## HgZn4S3Se2 (Cm)
WC results
remark: doubtful: the gap is so narrow that the bands may be inverted
electron effective mass: 0.07 m₀

## magnesium nitride chloride (R-3m, #166), shear strain of +3% between the [11-20] and [1-100] directions
DFT (LDA) results
electron effective mass: 0.23 m₀

## SnWO5 (Pmc21, #26), +2% uniaxial strain parallel to [001]
DFT-PBEsol results
electron effective mass: 1.27 m₀

## Al2AsSb (R3m)
DFT (LDA) results
electron effective mass: 0.11 m₀

## zinc tetraphosphide (P41212, #92)
LAK results
electron effective mass: 0.60 m₀

## Cu2GaAlO4 (P-3m1)
DFT-PBE results
electron effective mass: 0.52 m₀

## CdZnW2O8 (P2, #3), (010)-plane biaxial strain: +1.5%
DFT-PBEsol results
electron effective mass: 1.89 m₀

## lutetium orthotantalate (P2/c, #13), -0.75% uniaxial strain parallel to [100]
DFT-PBE results
remark: doubtful
electron effective mass: 1.55 m₀

## Ag2PdBr4 (P4/mmm, #123)
DFT-r2SCAN results
electron effective mass: 0.62 m₀

## Lu3C2I (P-3m1, #164)
PW91 results
electron effective mass: 0.28 m₀

## HfZr3S8 (P-42m, #111)
DFT-PBEsol results
electron effective mass: 0.43 m₀

## calcite-type ScBO3 (R-3c), +1.2% shear strain between [0001] and [1-100]
DFT-PBEsol results
remark: doubtful
electron effective mass: 1.39 m₀

## Pb2BiNbO6 (Amm2)
DFT-r2SCAN results
electron effective mass: 0.59 m₀

## magnesium metavanadate (C2/m, #12), 2 GPa
DFT-PBEsol results
remark: doubtful
electron effective mass: 1.57 m₀

## ZrWO5 (Pmn21, #31), (010)-plane biaxial strain: +1.2%
vdW-DF-cx results
electron effective mass: 0.60 m₀

## GaAl5P3As3 (P3m1), +2% biaxial strain in the (0001) plane, other dimensions held
DFT-r2SCAN results
electron effective mass: 0.18 m₀

## Ba2SrTi3O9 (P-3m1, #164), uniaxially strained by -3% along [11-20], zero transverse strain
vdW-DF2 results
electron effective mass: 0.59 m₀

## baddeleyite-type hafnium dioxide, -2% uniaxial strain parallel to [001]
optB88-vdW results
electron effective mass: 1.27 m₀

## SnSi7C8 (R3m, #160), -1% uniaxial strain parallel to [0001]
DFT-PBE results
remark: doubtful: the gap is so narrow that the bands may be inverted
electron effective mass: 0.31 m₀

## Na6Te2O8FCl (Fm-3m, #225)
MS2 results
electron effective mass: 0.57 m₀

## In2GaP3 (P3m1), +1.5% uniaxial strain along [0001], other dimensions held
GLLB-SC results
electron effective mass: 0.10 m₀

## Hf2ZrSn3N8 (P1)
DFT-PBE results
electron effective mass: 0.28 m₀

## LaPb2TaO6 (C2/m, #12), biaxially strained by +2.4% in the (001) plane, cell otherwise fixed
DFT-PBE results
electron effective mass: 0.36 m₀

## pyrite-type ruthenium(IV) sulfide (Pa-3, #205), 9 GPa
rev-vdW-DF2 results
electron effective mass: 0.33 m₀

## cubic strontium zirconium oxide, (111)-plane biaxial strain: +1%
WC results
electron effective mass: 0.48 m₀

## 8H-ZnS (P63mc)
DFT-PBEsol results
electron effective mass: 0.17 m₀
lab value: ZnS (phase not stated): electron mass 0.28 m_e (at Γ)

## SnSrZr2O6 (Amm2)
DFT-PBE results
remark: doubtful
electron effective mass: 0.78 m₀

## CsO3Cl (Pnma, #62), (001)-plane biaxial strain: +1.2%
DFT-r2SCAN results
remark: doubtful
electron effective mass: 2.19 m₀

## CSiO4 (C2221)
PBE+D3(BJ) results
electron effective mass: 0.57 m₀

## Cs2SiSe3 (C2/m, #12), shear strain of +5.4% between the [001] and [010] directions
PBEsol+D3(BJ) results
remark: doubtful: the differences between the cells may be largely numerical noise or rounding
electron effective mass: 1.21 m₀

## α-Ga4GeO8 (C2/m, #12), (010)-plane biaxial strain: -2%
PBE+D3 results
electron effective mass: 0.27 m₀

## LaOI (P4/nmm)
optB88-vdW results
electron effective mass: 1.03 m₀